{"compound": "AuPS4", "space_group": "P-1", "method": "rev-vdW-DF2", "crystal density [g cm⁻³]": 3.88, "ΔE vs. competing phases [meV/atom]": -20}
{"compound": "Co3RhSn3Ge3Te6", "space_group": "R3", "method": "DFT-r2SCAN", "crystal density [g cm⁻³]": 7.37, "ΔE vs. competing phases [meV/atom]": 27, "E_coh [eV per atom]": 3.65}